When Ge<sub>3</sub>Si<sub>11</sub> (space group Imm2) is calculated with GFN1-xTB (tight binding), the atomic volume is 22.5 A^3/atom.